Simulation summary

optB88-vdW gives Ti₂WAl (110) (space group P4/mmm) (11.4 Å thick film) (remark: doubtful: it includes the strain energy of another functional's geometry) a specific surface energy of 2.32 J/m².
MACE-MPA-0 (machine-learned potential) gives GdLuO₃ (001) (space group Pnma) (5.6 Å thick film) a specific surface energy of 1.29 J/m².
DFT-PBEsol gives Fe₂Co (110) (space group I4/mmm) (7.9 Å thick film) a specific surface energy of 2.77 J/m².
MACE-MPA-0 (machine-learned potential) predicts that CaNi₄Si₆ (001) (space group I4̄2m) (12.6 Å thick film) has a specific surface energy of 1.22 J/m².
DFT-r2SCAN predicts that Ta₅Ru₃ (110) (space group P4/mmm) (11.2 Å thick film) has a specific surface energy of 2.49 J/m².
SCAN+rVV10 predicts that SrCa₂Te₃ (010) (space group Immm) (9.6 Å thick film) (remark: doubtful: it includes the strain energy of another functional's geometry) has a specific surface energy of 0.42 J/m².
PET-OMat-S (machine-learned potential) gives NdAgSn (112̄0) (space group P6₃mc) (4.7 Å thick film) a specific surface energy of 0.92 J/m².
DFT-r2SCAN gives the (110) surface of Ir2Ni5Ga (space group Fmmm) (6.3 Å film) (remark: doubtful) a specific surface energy of 1.84 J/m².
MS-PBEl predicts that the (10-10) surface of NaGeSb (space group P63mc) (7.0 Å film) (remark: doubtful: it includes the strain energy of another functional's geometry) has a specific surface energy of 0.55 J/m².
DFT-HSE06 gives NaLi₂LaP₂ (112̄0) (space group P3̄m1) (6.4 Å thick film) a specific surface energy of 0.98 J/m².
DFT-r2SCAN predicts that ordered TiIn₀.₅Ga₀.₅ (110) (space group P4/mmm) (6.1 Å thick film) has a specific surface energy of 1.50 J/m².
N12 gives the (10-10) surface of PtAl4Si (space group R-3m) (4.9 Å film) (remark: doubtful: it includes the strain energy of another functional's geometry) a specific surface energy of 1.39 J/m².